## bond scission of adsorbed BH2F that gives BH2* and F* on rhodium (111)
harmonic transition-state theory on RPBE//rev-vdW-DF2 results
remark: the path may rise further; only an estimate, as no saddle converged
log10(kf/s⁻¹) at 200 °C: 12.0
log10(kf/s⁻¹) at 300 °C: 11.7
log10(kf/s⁻¹) at 400 °C: 11.5
log10 of the reverse rate coefficient in s⁻¹ per surface site at 300 °C, for unit coverages of the reacting species: 13.1
log10 of the reaction probability per incident gas molecule at 300 °C: -2.2

## F-43m GaAs containing 8.1×10²⁰ cm⁻³ of Si_As defects (3.7% of As sites), periodic array of neutral dopants, at the undoped r2SCAN lattice, no spin-orbit coupling
LAK on r2SCAN geometries results
remark: the same calculation in HSE06 missed its lab check
computed Eg(doped) − Eg(undoped), taken between host-like band edges: -0.053 eV

## 6-layer WSe2 nanosheet in an AbA-BcB-CaC-AbA-BcB-CaC arrangement, sites lettered from the bottom, anions in capitals
r2SCAN+rVV10 results
remark: not checked against measurements
V_5 − V_4 (mean electrostatic potential at each layer's atoms, layers numbered from the bottom): -49.4 mV
2D electron density gained by layer 5 from layer 4 beneath it: 1.46 ×10¹² cm⁻²
V_6 − V_5 (mean electrostatic potential at each layer's atoms, layers numbered from the bottom): -55.1 mV
2D electron density gained by layer 6 from layer 5 beneath it: 1.51 ×10¹² cm⁻²

## alpha-quartz SiO2 in P3_221, #154, substitutional C impurity at the Si site paired with a substitutional C impurity at the Si site, charge +1, spin 1/2, about C1 symmetry, nucleus: O with 1 Si at 1.66 Å, with the most spin
DFT-HSE06 results
atomic p spin population ρp (PAW sphere): 0.724 electrons

## slab model of the orthorhombic Pca21 ZrO2 (001) surface (free-standing, 6 cation layers), polar axis c, with 3 H2O taken up on each face and 1 × (H⁺ taken off on the positive face and H⁺ added on the negative face) per 27 Å² cell
r2SCAN+rVV10 results
remark: not checked against measurements
surface stress component parallel to the 5.06 Å lattice vector (positive = tensile): 0.11 N/m
surface stress perpendicular to the 5.06 Å cell edge (tensile positive): -1.33 N/m
shear surface stress along the 5.06 Å cell edge (absolute value): 0.50 N/m

## the gas-phase dissociative ionization e⁻ + MoMe(CO) → MoMe + CO⁺ + 2 e⁻
B2GP-PLYP-D3(BJ)//ωB97X-D3(BJ) results
remark: not checked against measurements
minimum energy thermochemically required for the reaction at 0 K: 15.01 eV

## first transition state in the aqueous cleavage of the Si-N bond of SiF-NH at a corner of the cage Si4(NH)6, whose other corners bear H (a cluster model of silicon nitride) by H3PO4, 3 further explicit waters, etchant at 1 mol/L, associative path; at this point: Si-O forms
ωB97M-V/SMD//B3LYP-D4 results
Si-N Wiberg bond order (bond to the leaving group): 0.80
q_IAO(central Si): 1.84 e
IAO partial charge of the leaving nitrogen atom: -1.20 e
WBI of the forming Si–O bond: 0.12

## hydroxylated (0001) surface of α-Al2O3 with a bridging OH density of 15.3 nm⁻², C atom (in C4H10AlO; bonded to 3 H and C; one of 2 alike) of the adsorbed product of the step O-H* + AlMe2(OiPr) → O-AlMe(OiPr)* + CH4, coverage 0.73 per nm²
PBEsol ΔSCF on r2SCAN+rVV10 geometries results
remark: not checked against measurements; the product may have lower forms
C 1s ΔBE relative to C bound to 3 H and C in gas-phase DMAI: -1.32 eV

## Ir(s) growth from the gas-phase reactants IrH(CO)4 + 2 O2 with 4 CO2 and 1/2 H2 as gaseous by-products
ωB97M-V with measured sublimation enthalpies results
remark: this method missed its lab check
enthalpy of reaction at 298 K: -10.04 eV

## the aqueous cleavage of the Si-O bond of SiF3-OSi(OSiH3)3 (a cluster model of SiO2) by HF2⁻, 3 further explicit waters, etchant at 1 mol/L, associative path
PBE0-D3(BJ)/SMD//B3LYP-D4 results
remark: this method missed its lab check; the change with temperature is unreliable; rough, as its top isn't a saddle
common logarithm of the transition-state theory (TST) rate per bond per second in 1 molar etchant at 80 °C: 6.5

## reaction Mo((CH3)3CN)2(N(CH3)2)2* → Mo((CH3)3CN)2(N(CH3)2)* + N(CH3)2* on Mo/N-terminated β-Mo2N(001)
rev-vdW-DF2 results
remark: this method puts whole depositions too far uphill; the program warned about an electronic state
reaction energy with each species adsorbed separately: -0.13 eV

## amorphous HfO2 surface with an OH density of 6.7 nm⁻², reaction O-H* + Hf(NMe2)4 → O-Hf(NMe2)3* + HNMe2 (Hf(NMe2)4 = tetrakis(dimethylamido)hafnium), 1.19 nm² cell, gas at 10 Pa
transition-state theory on ωB97M-V//r2SCAN+rVV10 results
remark: r2SCAN+rVV10 missed its lab check on sticking probabilities; a lower path may exist; one patch of a glass that a learned potential made; with estimated vibrations
base-10 logarithm of the reverse rate coefficient in s⁻¹ at 250 °C: 1.2
log10 γ (γ = reaction probability per collision) at 250 °C: 0.0

## RuAl (CsCl prototype), Σ3 (112)[1-10] symmetric tilt grain boundary, Mn on Al site, most stable site, one solute atom per 0.87 nm²
DFT-r2SCAN results
remark: the host has moments that may be an artifact
d_min(Mn-Ru) at the Mn solute: 2.53 Å
d_min(Mn-Al) at the Mn solute: 2.99 Å
QTAIM charge of the Mn solute: 0.69 e
local magnetic moment of the Mn solute from Hirshfeld analysis: 3.01 μ_B
atomic volume of the Mn solute (Voronoi): 13.5 Å³

## Cu in Fm-3m, interstitial C at the coherent twin boundary on (111)
RPBE on r2SCAN geometries results
remark: not checked against measurements
segregation energy at the lowest-energy site in the fault (negative = bound): -0.086 eV

## B20 CoSi, substitutional Y impurity at the Co site
DFT-PBEsol results
remark: not checked against measurements
ΔEf at a hydrostatic volume change ΔV/V0 = -1.5%: 450 meV
ΔEf at a hydrostatic volume change ΔV/V0 = +1.5%: -438 meV
strain-induced change in formation energy, (001) biaxial strain of -2%: 730 meV
strain-induced change in formation energy, (001) biaxial strain of +2%: -722 meV
ΔEf at -1% strain under uniaxial stress along [100]: 129 meV
ΔEf at +1% strain under uniaxial stress along [100]: -129 meV

## the reaction AlH(CH3)2Cl* + Rh(CO)2* → Rh(CH3)(CO)2* + AlH(CH3)Cl* on Al/Rh-terminated RhAl(110)
harmonic transition-state theory on optB88-vdW//rev-vdW-DF2 results
remark: the same calculation in rev-vdW-DF2 missed its lab check on barriers; a bond is so stretched that an adsorbate may be little more than its pieces; the barrier may be far too high, as the path may not begin at the reactant's lowest pose
log10(kf/s⁻¹) at 200 °C, per site at unit coverages: 0.2
log10(kf/s⁻¹) at 300 °C, per site at unit coverages: 2.3
log10(kf/s⁻¹) at 400 °C, per site at unit coverages: 3.8

## gaseous ClO, name: chlorine monoxide
r2SCAN-D4//ωB97X-D3(BJ) results
adiabatic ionization energy (AIE): 10.67 eV

## pristine W(110), reaction Mo(MeCp)(CO)2(NO) → Mo(MeCp)(CO)(NO)* + CO* (Mo(MeCp)(CO)2(NO) = dicarbonyl(methylcyclopentadienyl)(nitrosyl)molybdenum) at a full inhibitor layer of acetic acid (bound by AcOH → C2H3O2* + ½ H2; 7.4 per nm²), less one molecule per cell,, 1.48 nm² cell
r2SCAN+rVV10 results
remark: other bonds change too; the inhibitors move aside, over an unknown barrier
partial charge of the reacting W atom at the transition state from Bader analysis: 0.51 e
partial charge of the reacting Mo atom at the transition state from Bader analysis: 1.73 e
partial charge of the reacting C atom at the transition state from Bader analysis: 0.24 e

## CHCl⁺ + CH2⁻ channel in the electron-impact ion-pair dissociation of gas-phase C2H3Cl, parent molecule: chloroethylene
PBE0-D3(BJ)//ωB97X-D3(BJ) results
remark: not checked against measurements
minimum energy thermochemically required for the reaction at 0 K: 15.53 eV

## β-Si3N4(0001) with NH2 and NH coverages of 6.0 and 6.0 nm⁻², etch step (*N)2(*NH)SiH + HF(g) → (*N)2SiHF···*NH2 (HF adding across the Si-N back bond (to *NH)), 1.50 nm² cell
HSE06-D3(BJ)//r2SCAN+rVV10 results
remark: r2SCAN+rVV10 missed its lab check on barriers; a higher saddle may lie on the way
activation energy from the adsorbed state: 1.20 eV
transition-state energy relative to the separated reactants: 0.49 eV
reverse barrier height: 0.39 eV

## reaction cyclo[C(CCH3)CCHCHCH]* → cyclo[CCCHCHCH]* + CH3C* on Si-terminated CoSi2(111)
rev-vdW-DF2 results
remark: not checked against measurements
reaction energy with each species adsorbed separately: 0.84 eV

## GaN(0001), with three F for every four top Ga atoms, reaction Ga(CH3)2* + F* + Al(CH3)3(g) → Ga(CH3)3* + AlF(CH3)2(g) at a top Ga atom (originally bonded to 3 N and 3 F), 1.40 nm² cell
ωB97M-V//r2SCAN+rVV10 results
remark: not checked against measurements; a state may be metastable; the polar slab has an unscreened field
ΔE_uptake of the ligand: -0.38 eV

## pair of neutral H and Cs atoms in vacuum, lowest electronic state found, head-on collision, by centre-of-mass energy
scalar-relativistic ωB97M-V results
remark: not checked against measurements
minimum approach distance at an energy of 1 eV: 1.583 Å
minimum approach distance at an energy of 3 eV: 1.421 Å
minimum approach distance at an energy of 10 eV: 1.141 Å
minimum approach distance at an energy of 30 eV: 0.855 Å
minimum approach distance at an energy of 100 eV: 0.580 Å
minimum approach distance at an energy of 300 eV: 0.3729 Å

## polar orthorhombic (Pca21) Hf0.5Zr0.5O2, (011) film at -1% biaxial strain, one quasi-random Hf16Zr16O64 cell
DFT (LDA) results
remark: not checked against measurements
mean strain-clamped static permittivity, electronic plus ionic: 22.2
clamped out-of-plane dielectric constant of the film (static): 23.7
mean high-frequency relative permittivity: 5.34
ε11^S (static, a = long axis): 19.4
static relative permittivity εr along the b axis at constant strain: 24.6
static dielectric constant along the polar c axis at fixed strain: 22.5

## β-Ga2O3 in C2/m, S on O's site, threefold (two octahedral Ga neighbors) O site, neutral
DFT-r2SCAN results
on-site spring constant k_min of sulfur in the most compliant direction: 10.4 eV/Å²
on-site IFC of S (intermediate axis): 13.8 eV/Å²
on-site spring constant k_max of sulfur in the direction of greatest stiffness: 23.5 eV/Å²

## vacant molybdenum site in free-standing monolayer MoS2 (2H polytype) with both in-plane lattice constants expanded by 4%
r2SCAN+rVV10 + SOC results
remark: such values missed their lab check
trap level Et − Ev (0/+): -0.39 eV
trap depth Ec − Et (0/+): 1.27 eV
(+1/0) charge transition level relative to the vacuum level: -6.29 eV
trap level Et − Ev (-/0): 0.54 eV
trap depth Ec − Et (-/0): 0.33 eV
(0/-1) charge transition level relative to the vacuum level: -5.35 eV

## HfO2:Cd (9.38 cat%) in the monoclinic P21/c phase with compensating V_O on 4.69% of sites, stress-free, one quasi-random Hf29Cd3O61 cell
DFT-r2SCAN results
remark: not checked against measurements
mean high-frequency relative permittivity: 4.48

## BH(NH2)⁻(g) → B(NH2)(g) + H⁻(g)
ωB97M-V//ωB97X-D3(BJ) results
remark: not checked against measurements; more diffuse functions might bind the anion more; the ion is at best metastable
D(0 K): 1.98 eV

## bulk AlF3 crystal in R-3c, etch reaction AlF3(s) + 3 CH3SH(g) → Al(SCH3)3(g) + 3 HF(g)
RPBE//r2SCAN+rVV10 results
remark: only r2SCAN+rVV10 has a lab check's verdict
energy change of the overall reaction per etched atom: 4.04 eV

## amorphous In2O3, O atom (bonded to 3 In at 2.06 to 2.12 Å), defect-free, quenched sample 3
DFT-r2SCAN results
remark: such values missed their lab check; a learned potential made the glass
¹⁷O QCC (C_Q): 3.61 MHz
EFG asymmetry parameter η: 0.34

## Rh2Si in Pnma, Rh-Si divacancy
DFT-r2SCAN results
remark: this method missed its lab check on diffusion in compounds; a lower path may exist
a-axis diffusion barrier: 1.34 eV
Qa (E_f + Em), stoichiometric crystal at 300 °C: 4.05 eV
migration barrier along b: 1.09 eV
total diffusion barrier along the b axis including defect formation, at stoichiometry and 300 °C: 3.81 eV
migration barrier along the b axis relative to the lowest metastable state on the path: 1.06 eV
migration barrier along c: 1.34 eV

## the Al vacancy on Al-terminated D022 Al3Hf(101), ideal cut, lowest-energy termination
DFT-PBEsol results
remark: the same calculation in r2SCAN missed its lab check on pure metals' adatoms
Em (∥ [010]): 0.51 eV
E_f + Em, diffusion ∥ [010], stoichiometric, 300 °C: 0.76 eV
hopping barrier across [010]: 0.73 eV
effective diffusion barrier across [010], formation energy plus migration barrier, stoichiometric crystal at 300 °C: 0.98 eV